{"compound": "Heusler GaCo₂Fe", "system": "-0.75% uniaxial strain along [111]", "experiment": "unstrained GaCo2Fe (Fm-3m): saturation moment per atom 1.29 μB", "method": "SCAN+rVV10", "net magnetic moment μ [μ_B/atom]": 1.27}
{"compound": "TaNb3As4O4", "space_group": "Cm", "method": "PBEsol", "remark": "without LO-TO splitting", "highest Γ-point phonon frequency [cm^-1]": 777}
{"compound": "AlHgAgTe₃", "space_group": "Cm", "method": "r2SCAN+rVV10", "E_f [eV atom⁻¹]": -0.30}
{"compound": "BaLaS2F", "space_group": "P4/nmm", "system": "+0.5% biaxial strain in the (100) plane", "method": "HSE06", "remark": "without LO-TO splitting", "highest Γ-point phonon frequency [cm^-1]": 373}
{"compound": "InSr₂O₃F", "space_group": "P4/nmm", "method": "HISS", "theoretical band-gap energy [eV]": 4.44}
{"compound": "OsHBr₆", "space_group": "C2/m", "method": "rVV10", "modulus of rigidity (Hill average) [GPa]": 6.30, "Hill-averaged Young's modulus [GPa]": 16.82, "largest local spin magnetic moment μ_spin [μ_B]": 1.466, "Poisson's ratio (Voigt–Reuss–Hill average)": 0.334}
{"compound": "Ag₂BC₂", "space_group": "I4/mmm", "method": "HSE12", "theoretical band-gap energy [eV]": 0.00}
{"compound": "Sn₂Cd₂S₃Te", "space_group": "Amm2", "method": "r2SCAN+rVV10", "remark": "doubtful: it relaxed to a cell whose proportions differ from the given one's by over 8%", "softest optical mode frequency at q = 0 (negative if unstable) [cm^-1]": -35.48}
{"compound": "Nb₂HfZrN₄", "space_group": "P3m1", "method": "PBEsol", "room-temperature resistivity [uOhm cm]": 53.4}
{"compound": "rock salt CdS", "system": "+0.5% biaxial strain in the (110) plane", "experiment": "unstrained CdS (wurtzite, zincblende): density 4.82 g/cm³ (300 K)", "method": "HSE06", "density ρ [g/cm³]": 5.884, "mean distance to the closest neighbouring atom [Å]": 2.728, "min. S–1NN distance [Å]": 2.728, "maximum first-shell bond length around sulfur [Å]": 2.740, "εzz (z normal to the (110) plane) [%]": -0.421}
{"compound": "B19 PtV", "system": "-1.6% uniaxial strain along [010]", "method": "PBEsol", "softest optical mode frequency at q = 0 (negative if unstable) [cm^-1]": 96.18}
{"compound": "Sc2AsSe", "space_group": "P4/mmm", "method": "PET-OMAD-S (machine-learned potential)", "bulk elastic modulus [GPa]": 92}
{"compound": "ScTaAu8", "space_group": "P4/m", "method": "r2SCAN", "remark": "doubtful", "enthalpy of mixing ΔH_mix from the I4/m end members TaAu₄ and ScAu₄ [meV atom⁻¹]": -24.16}
{"compound": "CdSnO3", "space_group": "P21/m", "method": "WC", "conduction-band effective mass [m0]": 0.20}
{"compound": "HfPtNiZn", "space_group": "F-43m", "system": "+2% biaxial strain in the (111) plane, other dimensions held", "method": "PET-OMat-S (machine-learned potential)", "remark": "without LO-TO splitting", "highest Γ-point phonon frequency [cm^-1]": 160}
{"compound": "TiZr₂NbN₂", "space_group": "Amm2", "system": "on the lattice of HfZr2TiN2", "method": "PBEsol", "DOS near EF (about ±0.2 eV) [states/eV per atom]": 0.463, "direction-averaged Drude plasma frequency [eV]": 3.593, "⟨ρλ⟩ (orientational average) [10⁻¹⁶ Ω m²]": 15.85}